DFT results

According to WC, ordered Sc0.75Al0.25N (#215) has a calculated band gap of 2.45 eV.
At the r²SCAN+D3(BJ) level, ordered Sn0.125Si0.875C (#156) shows a V/N of 10.9 Å³ per atom.